DFT results

Within r2SCAN+rVV10, a random alloy of Ge0.867Cd0.133Te (R3m) (remark: The semilocal gap was 0.05 eV narrower at other k-points than at the end members' valleys, so the gap is too wide by about that) is found to have a ΔHf of -0.1 eV atom⁻¹.
YInTeSe (R3m) was studied in r2SCAN+rVV10, where its ΔHf equals -1.3 eV atom⁻¹.
ZrFe4P2 (P4_2/mnm) was studied in r2SCAN meta-GGA, where its ΔHf equals -0.6 eV atom⁻¹.
A substitutionally disordered alloy of ZrS1.125Se1.875 (P2_1/m) was studied in r2SCAN+rVV10, where its ΔHf equals -1.3 eV atom⁻¹.
A substitutionally disordered alloy of Mo3Se2Te2 (R-3) was studied in r2SCAN meta-GGA, where its ΔHf equals -0.4 eV atom⁻¹.
Sr2Ru3O8 (C2/m) was studied in r2SCAN meta-GGA, where its ΔHf equals -1.8 eV atom⁻¹.
Within r2SCAN+rVV10, a substitutionally disordered alloy of HfS1.125Se1.875 (P2_1/m) is found to have a ΔHf of -1.2 eV atom⁻¹.
Within r2SCAN meta-GGA, a random alloy of SrRuSbO6 (P-31m) is found to have a ΔHf of -1.9 eV atom⁻¹.